First-principles data

Within r2SCAN, Pca2₁ HfO2 with Ca on 6.25% and Ta on 12.5% of the cation sites (zero stress, single Hf26Ta4Ca2O64 SQS, homogeneous polarization switching via Pbcm, O ions crossing the cation planes) (remark: the same calculation in r2SCAN+rVV10 missed its lab check; real films switch at far lower fields) is found to have a forward intrinsic coercive field (maximum-slope estimate from the switching path) of 19.3 MV/cm and a backward intrinsic coercive field (maximum-slope estimate from the switching path) of 22.7 MV/cm.
Within ωB97M-V/SMD//B3LYP-D4, the aqueous cleavage of the Ge-O bond of Ge(GeH3)(OH)2-OGeH3 (a cluster model of germanium's native oxide) by acid hydrolysis with H3O⁺ (with 3 extra explicit water molecules and 1 M etchant, via an associative route) (remark: this method missed its lab check; probably too high, as the hydronium must stay beside the bond) is found to have an electronic energy change on forming the reactant complex from the isolated reactants of -54.5 kJ/mol, an E_el(TS1) − E_el(separated reactants) for Ge–O bond formation with H transfer of -26.9 kJ/mol, an electronic energy of the adduct intermediate relative to the separated reactants of -42.2 kJ/mol, an E_elec(TS2, Ge–O breaking and H transfer) − E_elec(separated reactants) of -25.3 kJ/mol and an electronic energy of the exit-channel complex relative to the separated-reactant asymptote of -42.3 kJ/mol.
Within r2SCAN+rVV10, the ligand transfer O* + CCl4 → O-CCl3* + Cl*, which hands Cl to a top Ga atom (originally bonded to 3 O) on clean β-Ga2O3(010) (A = 1.37 nm² per surface cell) (remark: includes a rearrangement of the surface; the surface is metastable, as it has a lower form) is found to have a change in zero-point energy from the separated reactants to the product of 0.05 eV.
Within LAK on r2SCAN geometries, an H atom (of a hydroxyl; nearest O at 0.970 and 2.41 Å; its O has In at 2.21 Å (which has 6 O), In at 2.30 Å (5 O), In at 2.37 Å (6 O)) at interstitial H (charge +1; as a hydroxyl; nearest metals In at 2.6 Å, In at 2.6 Å, In at 2.9 Å, In at 3.4 Å and In at 3.5 Å) in amorphous In-Zn-O with In:Zn = 2:1 (remark: such values missed their lab check, which had only other elements; a learned potential made the glass) is found to have a C_Q (e²qQ/h) of ²H of 0.291 MHz and an asymmetry parameter of the nuclear quadrupole interaction of 0.07.
the gas-phase formation of SiHI2OOH and H2 from SiH2I2 and H2O2 by protonolysis was studied in transition-state theory with Eckart tunneling on PBE0-D3(BJ)//ωB97X-D3(BJ) (remark: the same calculation in ωB97M-V missed its lab check on rates), where its log10 of the high-pressure-limit rate constant (cm³ molecule⁻¹ s⁻¹) at 100 °C equals -31.1, its log10 of the high-pressure-limit rate constant (cm³ molecule⁻¹ s⁻¹) at 200 °C equals -27.7, its log10 of the high-pressure-limit rate constant (cm³ molecule⁻¹ s⁻¹) at 300 °C equals -25.3 and its log10 of the high-pressure-limit rate constant (cm³ molecule⁻¹ s⁻¹) at 400 °C equals -23.6.
Substitutional Sn on the Hf site next to the Li interstitial in monoclinic hafnium(IV) oxide (N↑ − N↓ equivalent to 1 μB at q = 0 and 0 μB at q = -1, higher-lying local minimum at q = 0) was studied in HSE06 (remark: one charge is never the lowest (negative U)), where its mass-weighted atomic displacement between the relaxed 0 and -1 charge states equals 2.04 amu^½ Å and its largest shift in atomic position between the relaxed 0 and -1 charge states equals 0.20 Å.
Within HSE06, a vacancy of B beside O on N's site in free-standing monolayer h-BN (remark: not checked against measurements) is found to have a formation energy when neutral (from O2 gas, α-B and N2 gas) of 5.64 eV.
Within r2SCAN + spin-orbit coupling + Boltzmann transport with a constant mean free path, Ca1 Cu1 Sn1 in Imm2 (geometry optimized at the r²SCAN level, axis convention a < c < b) (remark: the same calculation in r2SCAN missed its lab check; so anisotropic that a polycrystal's value can lie far from the mean) is found to have an ordinary low-field Hall coefficient R_H for B ∥ a at 295 K (negative for electrons) of 2.58 ×10⁻¹⁰ m³/C, an ordinary Hall coefficient for B ∥ b and ω_cτ ≪ 1 at 295 K (R_H < 0 for electrons) of 6.30 ×10⁻¹⁰ m³/C, a normal Hall coefficient at 295 K in a weak magnetic field parallel to c (negative for n-type conduction) of 3.29 ×10⁻¹⁰ m³/C and an orientationally averaged weak-field ordinary Hall coefficient at 295 K of 4.06 ×10⁻¹⁰ m³/C.
Substitutional Ir on the Ba site in tetragonal perovskite barium metatitanate was studied in r2SCAN (remark: the perfect host is probably unstable at 0 K), where its Bader charge of the Ir atom in charge state +5 equals 2.29 e, its Bader charge of the Ir atom in charge state +4 equals 2.10 e, its Bader charge of the Ir atom in charge state +3 equals 1.87 e, its Bader charge of the Ir atom in charge state +2 equals 1.68 e, its Bader charge of the Ir atom in charge state +1 equals 1.35 e and its Bader charge of the Ir atom in charge state 0 equals 0.96 e.
Within RPBE//rev-vdW-DF2, adsorbed AlI3 on Al-terminated Al3Ti(110) carrying 17.9 pre-adsorbed Ti per nm² (lateral cell area: 1.4 nm²) (remark: the same calculation in rev-vdW-DF2 missed its lab check on clean surfaces; the surface itself rearranges; the program warned about an electronic state; an adsorbate has partly split; it may split as it lands) is found to have an adsorption energy E_ads (negative = bound) of -2.99 eV.
Within r2SCAN on HSE06 geometries, Fe on Si's site in zinc-blende SiGe in F-43m (an ordered alloy, charge -1, spin 5/2, about Td symmetry, nucleus: Fe with 4 Ge at 2.43 Å, part of the defect and with the most spin) (remark: transition-metal guests' couplings missed their lab check; the ground state is unsure; the orbital term is left out, and may be large) is found to have an isotropic component of the ⁵⁷Fe A tensor of -1.06 MHz and an anisotropic ⁵⁷Fe hyperfine coupling constant b (A∥ = a + 2b) of 0.00 MHz.
A surface Ti atom (bonded to 5 O, and to Cl of the adsorbate; 0.7 Å below the adsorbate-free surface's top heavy atom; one of 2 alike) beside intact adsorbed TaCl5 on pristine (101) facet of anatase TiO2 (at a coverage of 0.86/nm²) was studied in HSE06 ΔSCF on r2SCAN+rVV10 geometries (remark: its lab check passed, but had no case like this; its calibration, in a metal, may not carry over; less sure, as electrons probably drifted into a level that the hole pulls down; less sure for a transition metal in a compound), where its Ti 2p3/2 binding energy (referenced to the vacuum level of the adsorbate-free surface, calibrated to one measured line) equals 463.57 eV.
A Ga atom (bonded to 4 O; 3.47 Å from the defect) at interstitial H (charge +1; as a hydroxyl; nearest metals In at 2.5 Å, In at 2.7 Å, In at 2.9 Å, In at 3.2 Å and In at 3.3 Å) in amorphous In-Ga oxide (In:Ga = 3:1) was studied in r2SCAN (remark: such values missed their lab check; a learned potential made the glass), where its nuclear quadrupole coupling constant C_Q of ⁷¹Ga equals -9.8 MHz and its asymmetry parameter of the nuclear quadrupole interaction equals 0.48.
gaseous NbCl4(OiPr)⁺ (doublet, cation of: tetrachloro(isopropoxo)niobium) was studied in ωB97X-D3(BJ) (remark: the ion is at best metastable), where its shortest center-to-ligand Nb-Cl distance equals 2.230 Å, its longest centre–ligand distance r_max(Nb–Cl) equals 2.421 Å, its Nb–O distance equals 1.748 Å, its smallest ∠(Cl–Nb–Cl) equals 63 degrees, its max. bond angle Cl-Nb-Cl equals 143 degrees and its minimum bond angle θ(Cl–Nb–O) equals 105 degrees.
the second transition state in the aqueous cleavage of the Si-H bond of SiH(SiH3)2-H (a cluster model of silicon) by F⁻ (6 further explicit waters, etchant at 1 mol/L, associative path; at this point: Si-H breaks and H transfer) was studied in ωB97M-V/SMD//B3LYP-D4, where its Si(central)–H(leaving) Wiberg index equals 0.17, its IAO atomic charge at the Si centre equals 0.64 e and its leaving H atom charge (IAO) equals -0.23 e.
gaseous SiH(OMe)2 (name: hydridodimethoxosilicon) was studied in binary-encounter-Bethe (BEB) theory on G0W0 levels//ωB97X-D3(BJ) (remark: this method missed its lab check), where its maximum total electron-impact ionization cross section equals 13.0 Å².